Simulation summary

## o-HfO₂ (space group Pca2₁, no. 29), Ti_Hf-Si_Hf associate, charge -3, spin 3/2, about C1 symmetry, nucleus: Hf with 7 O at 2.09 to 2.19 Å, 3.91 Å from the atom with the most spin
r²SCAN on HSE06 geometries results
remark: hardly checked against measurements for such a metal; a state with opposed spins is lower; the ground state is unsure; the electron may be partly the host's own; the isotropic part lacks core polarization
isotropic ¹⁷⁷Hf hyperfine coupling a: 3.63 MHz
axial ¹⁷⁷Hf hyperfine coupling b (A∥ = a + 2b): 0.18 MHz